Simulation summary

| formula | space group | case | functional | result |
|---|---|---|---|---|
| WCo<sub>8</sub> | No. 139 | - | r²SCAN-L | magnetic moment per atom 1.13 μB/atom |
| Zr<sub>3</sub>Ga<sub>5</sub> | No. 63 | - | r2SCAN meta-GGA | unit-cell edge length a 8.864 angstrom; unit-cell edge length b 7.099 angstrom; cell length c 9.020 angstrom |
| Sr<sub>3</sub>Ir<sub>2</sub>Ga<sub>4</sub>(010) | No. 12 | slab thickness = 6.7 Å | DFT (PBEsol) | work function Φ 3.22 eV |
| CoCu<sub>3</sub>Al(110) | No. 107 | slab thickness = 7.5 Å | DFT (PBEsol) | mean nearest-neighbour distance 2.426 angstrom; separation of the film's two opposite outermost atomic planes 6.183 angstrom; separation of the closest pair of atoms 2.369 angstrom |